First-principles data

r2SCAN+rVV10 run on Mo(110) with a terrace I coverage of 0.9 nm⁻², etch step *Mo + *I → MoI(g) (the Mo is an adatom, and takes I from the terrace), cell area 1.12 nm² finished: atomic charge of the reacting I atom at the transition state from Bader analysis = -0.48 e